Calculated properties

When Ag3RuS8 (R-3) is calculated with r²SCAN+rVV10, the formation enthalpy is -0.24 eV per atom.
We ran r²SCAN+U on NiFe2SiO6 (P21/c) and found that its formation enthalpy is -2.00 eV per atom.
When MoRh2Cu (I4/mmm) is calculated with r2SCAN meta-GGA, the formation enthalpy is -0.14 eV per atom.
When LaIr2Al3 (Cmcm) is calculated with r2SCAN meta-GGA, the formation enthalpy is -0.93 eV per atom.
When Ca2La7Ni3N9 (C2/m) is calculated with r2SCAN meta-GGA, the formation enthalpy is -1.22 eV per atom.
When RhSbTeO6 (P-31c) is calculated with r²SCAN+rVV10, the formation enthalpy is -1.17 eV per atom.
We ran r²SCAN+rVV10 on YPtTiTe5 (P-3m1) and found that its formation enthalpy is -0.89 eV per atom.
When CuFeRu2O6 (Ibca) is calculated with r²SCAN+U, the formation enthalpy is -1.14 eV per atom.